Within MACE-MPA-0 (machine-learned potential), cubic BeZrIrAl (F-43m) is found to have a lowest optical phonon at the zone centre (negative if imaginary) of 132.0 cm⁻¹.
Within PET-OMat-S (machine-learned potential), trigonal ordered Ta0.5Nb0.5Ru2 (P-3m1) is found to have a lowest optical phonon at the zone centre (negative if imaginary) of -66.86 cm⁻¹.